## amorphous Al₂O₃ surface bearing 7.2 OH groups per nm², reaction MoOF4 → MoOF3* + F* at a full inhibitor layer of (dimethylamino)trimethylsilane (bound by SiMe3(NMe2) + H* → SiC3H9* + C2H7N; 2.7 per nm²), lateral cell area: 1.11 nm²
r²SCAN+rVV10 results
remark: not checked against measurements; from a constrained structure, not a true saddle; one patch of a glass that a learned potential made; the slab has a lower form
transition-state energy (relative to the separated reactants): 0.30 eV
activation barrier (from the adsorbed state): 1.11 eV
shift of the transition-state energy by the inhibitor (inhibited less uninhibited surface, each at its best site): 0.99 eV

## amorphous SiO2 with 4.1 OH per nm², reaction [C7H17NO2Si]H* + Ru(EtCp)2 → [C7H17NO2Si]Ru(EtCp)* + EtCpH (Ru(EtCp)2 = bis(ethylcyclopentadienyl)ruthenium) at a full inhibitor layer of (3-aminopropyl)triethoxysilane (bound by APTES + H* → SiC7H18NO2* + C2H6O; 1.4 per nm²), 1.45 nm² cell
optB88-vdW//r²SCAN+rVV10 results
remark: not checked against measurements; an unconfirmed saddle; one patch of a glass that a learned potential made; the slab has a lower form
transition-state energy (relative to the separated reactants): 1.28 eV
activation barrier (from the adsorbed state): 2.41 eV

## W (110), bare, reaction Mo(PhEt)2 → C16H19Mo* + H* (by C-H scission; Mo(PhEt)2 = bis(ethylbenzene)molybdenum) at a full inhibitor layer of butylphosphonic acid (bound by BuPO3H2 → PC4H10O3* + ½ H2; 5.4 per nm²), less one molecule per cell,, lateral cell area: 1.48 nm²
rev-vdW-DF2//r²SCAN+rVV10 results
remark: not checked against measurements; an unconfirmed saddle; the reference layer relaxed to a lower form
transition-state energy (relative to the separated reactants): 2.15 eV
activation barrier (from the adsorbed state): 2.67 eV
shift of the transition-state energy by the inhibitor (inhibited less uninhibited surface, each at its best site): 5.40 eV

## bare Ru(0001), reaction [C6H5N]H* + Ru(EtCp)(NC4H4) → [C6H5N]Ru(NC4H4)* + EtCpH (Ru(EtCp)(NC4H4) = (ethylcyclopentadienyl)(pyrrolyl)ruthenium) at a full inhibitor layer of aniline (bound by aniline → C6H6N* + ½ H2; 1.9 per nm²), 1.57 nm² cell
rev-vdW-DF2//r²SCAN+rVV10 results
remark: not checked against measurements; a higher saddle may lie on the way; other bonds change too
transition-state energy (relative to the separated reactants): 0.28 eV
activation barrier (from the adsorbed state): 1.82 eV

## NH₂/NH-terminated amorphous Si₃N₄ (4.3 NH₂/nm², 4.3 NH/nm²), reaction N-H* + HfCl4 → N-HfCl3* + HCl at a full inhibitor layer of butyltrihydroxysilane (bound by Si(nBu)(OH)3 + NH2* → SiC4H11O3* + NH3; 3.4 per nm²), lateral cell area: 1.16 nm²
rev-vdW-DF2//r²SCAN+rVV10 results
remark: not checked against measurements; an unconfirmed saddle; its edge-sharing tetrahedra may be unusually reactive; one patch of a glass that a learned potential made; the slab has a lower form
transition-state energy (relative to the separated reactants): 1.57 eV
activation barrier (from the adsorbed state): 2.29 eV
shift of the transition-state energy by the inhibitor (inhibited less uninhibited surface, each at its best site): 2.64 eV

## amorphous HfO2 with 6.7 OH per nm², reaction Hf(NEtMe)4 → HfC12H32N4(H)* (in which the surface's O-H bond parts, with what it took from the surface in brackets; Hf(NEtMe)4 = tetrakis(ethylmethylamido)hafnium) at a full inhibitor layer of butylphosphonic acid (bound by BuPO3H2 + OH* → PC4H10O3* + H2O; 3.3 per nm²), less one molecule per cell,, 1.19 nm² cell
ωB97M-V//r²SCAN+rVV10 results
remark: not checked against measurements; from a constrained structure, not a true saddle; one patch of a glass that a learned potential made
transition-state energy (relative to the separated reactants): -1.55 eV
shift of the transition-state energy by the inhibitor (inhibited less uninhibited surface, each at its best site): 0.10 eV

## Cu (111), bare, reaction [C4H9S]* + HfCl4 → Cl* + [C4H9S]HfCl3 at a full inhibitor layer of butanethiol (bound by BuSH → C4H9S* + ½ H2; 6.1 per nm²), lateral cell area: 1.48 nm²
optB88-vdW//r²SCAN+rVV10 results
remark: not checked against measurements; from a constrained structure, not a true saddle
transition-state energy (relative to the separated reactants): 3.47 eV
activation barrier (from the adsorbed state): 3.91 eV